First-principles data

- Ba2GaBiO (space group P2_1/m, No. 11): r²SCAN+rVV10 F_vib(50 K) 24 meV per atom, F_vib(100 K) 17 meV per atom, F_vib(200 K) -10 meV per atom, F_vib(298 K) -48 meV per atom, F_vib(600 K) -209 meV per atom, F_vib(1000 K) -482 meV per atom
- BaSrAuAs (space group F-43m): r²SCAN+rVV10 and r²SCAN (remark: signs depend on the cell's orientation) piezoelectric coefficient d14 -5.2 pC/N
- Ba4HfTi3O12 (space group I4mm, No. 107), Ba 3d level, reference: barium, in space group 229: DFT (r2SCAN) binding energy EB (E_VBM = 0) 777.49 eV, core-level binding energy shift -3.01 eV, initial-state contribution to the core-level shift -4.76 eV, BE shift due to core-hole screening 1.75 eV
- MgCd4S5 (space group I-4, No. 82), p-type transport: r²SCAN + spin-orbit coupling (S²σ/τ)_max at T = 300 K 18 ×10¹⁰ W/(m K² s), (S²σ/τ)_max at T = 600 K 48 ×10¹⁰ W/(m K² s), (S²σ/τ)_max at T = 900 K 71 ×10¹⁰ W/(m K² s)
- YBO3 (space group Cmcm): DFT (r2SCAN) elastic compliance S11 at 0 K 4.52 1/TPa, elastic compliance S22 at 0 K 4.40 1/TPa, elastic compliance S33 at 0 K 4.04 1/TPa, elastic compliance S12 at 0 K -0.68 1/TPa, elastic compliance S13 at 0 K -1.45 1/TPa, elastic compliance S23 at 0 K -1.38 1/TPa
- YAgSe2 (space group P-42_1m, No. 113), electron carriers: HSE06 + spin-orbit coupling (S²σ/τ)_max at T = 300 K 9.9 ×10¹⁰ W/(m K² s), (S²σ/τ)_max at T = 600 K 36 ×10¹⁰ W/(m K² s), (S²σ/τ)_max at T = 900 K 66 ×10¹⁰ W/(m K² s)
- Ba3CoRu2O9 (space group P-3m1, No. 164): r²SCAN+U F_vib(50 K) 56 meV per atom, F_vib(100 K) 54 meV per atom, F_vib(200 K) 43 meV per atom, F_vib(298 K) 24 meV per atom, F_vib(600 K) -73 meV per atom, F_vib(1000 K) -258 meV per atom
- YBi2O4Cl (space group P4/mmm), at 300 K: DFT (r2SCAN) lattice contribution to the thermal conductivity along a within one grain of size 100 nm 7.8 W m⁻¹ K⁻¹, grain-interior phonon thermal conductivity parallel to b at 100 nm grain size 7.8 W m⁻¹ K⁻¹, phonon thermal conductivity in the c direction inside one 100 nm grain 0.91 W m⁻¹ K⁻¹
- Ba5Ge3F (space group I4/mcm, No. 140), F 1s level: hybrid DFT (HSE06) XPS binding energy referenced to EF 683.86 eV
- A-type Y2O3 (space group P-3m1): DFT (r2SCAN) electronic contribution to the dielectric constant 4.11, ionic contribution to the dielectric constant 14.7, RI 2.03, optical anisotropy Δn 0.050, reflectivity below the band gap 0.115, electronic polarizability volume 8.22 Å³ per formula unit; vs lab value: Y2O3 (Ia-3): electronic permittivity = 3.72 (square of refractive index), refractive index = 1.92 (average index)
- AgZnInTe3 (space group Cm), electrons: r²SCAN + spin-orbit coupling (remark: The undoped crystal's own electrons and holes change the coefficient by 10 μV/K or more up to 10¹⁸ per cm³ at 900 K, and the second set's often at heavier doping and lower temperature too. Those values hang on the gap, and on giving electrons and holes the same relaxation time. r2SCAN usually makes a gap too narrow. HSE06 gives these bands a gap of 0.87 eV) (PF/τ)_max (300 K, abs(S) ≥ 100 μV/K) 1.0 ×10¹⁰ W/(m K² s), (PF/τ)_max (600 K, abs(S) ≥ 100 μV/K) 4.2 ×10¹⁰ W/(m K² s)
- Sc2GaVO6 (space group R3): r²SCAN+U rms displacement of O along c at 298 K 0.079 Å, root-mean-square displacement of oxygen perpendicular to the c axis at 298 K 0.072 Å
- IrIn3 (space group Pnma, No. 62), at 600 kelvin: DFT (r2SCAN) frequency ω at which the normalized cumulative κL of 100 nm grains reaches 50% 42 cm⁻¹, frequency ω at which the normalized cumulative κL of 100 nm grains reaches 90% 105 cm⁻¹
- silicon diselenide (space group I-42d, No. 122): r²SCAN and r²SCAN+rVV10 (remark: signs depend on the cell's orientation) electronic contribution to the Pockels coefficient r41 -2.63 pm/V, electronic contribution to the Pockels coefficient r63 -2.67 pm/V
- tristrontium silicate (space group P4/ncc, No. 130): DFT (r2SCAN) mean linear CTE at 300 K 9.8 ×10⁻⁶ K⁻¹, mean CLTE, 300 K to 1000 K 10.9 ×10⁻⁶ K⁻¹, mean linear CTE at 300 K (full QHA) 10.2 ×10⁻⁶ K⁻¹, Grüneisen parameter γ at 300 K 0.76, (∂P/∂T)_V at 300 K 1.7 MPa/K, ΔVZP/V_static 0.67 % of volume
- Sr3FeN3 (space group Cmcm, No. 63): DFT (r2SCAN) average phonon frequency 261 cm⁻¹, first-moment Debye temperature 501 K, width of the widest forbidden frequency range between phonon bands 168 cm⁻¹, zero-point vibrational energy 48.6 meV per atom, cv at 298 K 0.413 J g⁻¹ K⁻¹
- uranium trisilicide (space group Pm-3m, No. 221): DFT (r2SCAN) average on-site force constant of U 260 N/m, average on-site force constant of Si 114 N/m
- NiPt2O6 (space group P-31m, No. 162), at 300 kelvin: r²SCAN+U median phonon group velocity (heat-carrying modes, κ_max direction) 2.0 km s⁻¹, median relaxation time τ of the heat carriers in the direction of maximum thermal conductivity 22 ps
- PMCA CZTS, electron carriers: HSE06 + spin-orbit coupling (S²σ/τ)_max at T = 300 K 3.3 ×10¹⁰ W/(m K² s), (S²σ/τ)_max at T = 600 K 9.9 ×10¹⁰ W/(m K² s), (S²σ/τ)_max at T = 900 K 18 ×10¹⁰ W/(m K² s)
- CrB-type scandium monosilicide: DFT (r2SCAN) mean CLTE (1000 K) 10.7 ×10⁻⁶ K⁻¹, mean CLTE (1300 K) 10.9 ×10⁻⁶ K⁻¹
- AgZnF3 (space group R-3, No. 148): DFT (r2SCAN) rms displacement of Ag along c at 298 K 0.138 Å, root-mean-square displacement of silver perpendicular to the c axis at 298 K 0.162 Å, rms displacement of Zn along c at 298 K 0.139 Å, root-mean-square displacement of zinc perpendicular to the c axis at 298 K 0.120 Å, rms displacement of F along c at 298 K 0.158 Å, root-mean-square displacement of fluorine perpendicular to the c axis at 298 K 0.148 Å
- KGdP4O12 (space group C2/c, No. 15): DFT (r2SCAN) highest phonon frequency ω_max 1352 cm⁻¹, average phonon frequency 506 cm⁻¹, first-moment Debye temperature 971 K, width of the widest forbidden frequency range between phonon bands 100 cm⁻¹, zero-point vibrational energy 94.1 meV per atom, cv at 298 K 0.564 J g⁻¹ K⁻¹
- Cu3CoF8 (space group P1, No. 1): r²SCAN+U and HSE06 position of the strongest infrared absorption band 601 cm⁻¹, IR intensity of the most intense mode 257 km/mol, IR intensity summed over all modes 2742 km/mol, wavenumber of the highest-lying longitudinal polar phonon 651 cm⁻¹
- K3(SeO4)F (space group I4/mcm, No. 140): DFT (r2SCAN) (remark: without LO-TO splitting) ω_max(Γ) 887 cm⁻¹
- indium(III) selenide (space group I4_1md, No. 109): r²SCAN and r²SCAN+rVV10 electronic contribution to the dielectric constant 5.26, ionic contribution to the dielectric constant 2.91, RI 2.29, optical anisotropy Δn 0.068, reflectivity below the band gap 0.154, electronic polarizability volume 23.3 Å³ per formula unit; vs lab value: In2Se3 (phase not stated): electronic permittivity = 9.53
- Ag2CdSiSe3S (space group Cm, No. 8): r²SCAN and r²SCAN+rVV10 refractive index for light polarized at θ = 70° from z and φ = 180° from x 2.573, refractive index nb (E ∥ b) 2.630, refractive index for light polarized at θ = 20° from z and φ = 0° from x 2.643
- BaAl(BO3)F2 (space group P63/m), electrons: HSE06 + spin-orbit coupling (S²σ/τ)_max at T = 300 K 6.7 ×10¹⁰ W/(m K² s), (S²σ/τ)_max at T = 600 K 22 ×10¹⁰ W/(m K² s), (S²σ/τ)_max at T = 900 K 35 ×10¹⁰ W/(m K² s)
- Ag2BeGeSe4 (space group I-4, No. 82): DFT (r2SCAN) (remark: without LO-TO splitting) ω_max(Γ) 463 cm⁻¹
- calcium zirconate (space group Cmcm, No. 63), electron carriers: HSE06 + spin-orbit coupling Seebeck coefficient at 900 K and a carrier concentration of 1e+18 cm⁻³ -616 uV/K, Seebeck coefficient at 900 K and a carrier concentration of 1e+19 cm⁻³ -419 uV/K, Seebeck coefficient at 900 K and a carrier concentration of 1e+20 cm⁻³ -230 uV/K, Seebeck coefficient at 900 K and a carrier concentration of 1e+21 cm⁻³ -99 uV/K
- MnGe2Te4 (space group R-3m, No. 166): r²SCAN+rVV10 formation enthalpy -0.21 eV per atom
- Ba4Hf3TiO12 (space group Amm2, No. 38): DFT (r2SCAN) electron Fröhlich coupling constant 4.82, electron polaron binding energy 361 meV, valence-band Fröhlich constant 4.21, binding energy of the hole polaron 310 meV, mean polar LO phonon energy 69 meV
- potassium lanthanum sulfide (space group R-3m, No. 166): r²SCAN+rVV10 highest phonon frequency ω_max 294 cm⁻¹, maximum longitudinal phonon frequency at the Gamma point 294 cm⁻¹, average phonon frequency 158 cm⁻¹, first-moment Debye temperature 303 K, width of the widest forbidden frequency range between phonon bands 0 cm⁻¹, zero-point vibrational energy 29.4 meV per atom